## LuNi2Si2 (space group I4/mmm), -2% uniaxial strain along [100]
PBEsol results
N(E) within ~0.2 eV of E_F: 0.641 states/eV per atom
strain energy: 3.283 meV/atom
uniaxial stress σ (positive in tension): -3.587 GPa

## In4AuSb5 (space group Imm2)
SCAN+rVV10 results
N(E) within ~0.2 eV of E_F: 0.448 states/eV per atom

## barium yttrium zinc germanide BaYZn2Ge2 (space group P-3m1)
PBEsol results
N(E) within ~0.2 eV of E_F: 0.613 states/eV per atom
G_Hill: 41.91 GPa
polycrystalline Young's modulus (Hill): 102.8 GPa
second-order elastic constant C11: 138.9 GPa
second-order elastic constant C12: 36.30 GPa
second-order elastic constant C13: 36.45 GPa

## Mn-Fe-Al-In compound Mn2Fe4Al3In3 (space group I4/mmm)
LDA results
remark: doubtful: it includes the strain energy of another functional's geometry
ΔH_mix relative to MnFe2Al3 (P4/mmm) and MnFe2In3 (P4/mmm): 97.37 meV/atom

## SnPtS3Te (space group P3m1)
HSE06 results
N(E) within ~0.2 eV of E_F: 0.184 states/eV per atom

## La-Ag compound La5Ag (space group P4/mmm)
MS-B86bl results
mean atomic volume: 33.3 A^3/atom

## beryllium lithium vanadium oxide BeLiVO4 (space group I-4)
r2SCAN+D3(BJ)-ATM results
mean clamped-ion dielectric constant: 3.352
static refractive index n(0) averaged over directions: 1.831
birefringence Δn (n_e − n_o): -0.013

## half-Heusler HfPtGe (space group F-43m)
PET-OMAD-S (machine-learned potential) results
formation energy from the elements: -1.00 eV/atom